Calculated properties

Crystal; Symmetry; Case; Theory; Electronic density of states near the Fermi level (within about 0.4 eV) [states/eV per atom]
C2SnZr3; P6_3/mmc, hexagonal; scandium at the zirconium position (ScZr) (3-fold site), 1 of 18 replaced; HISS; 0.204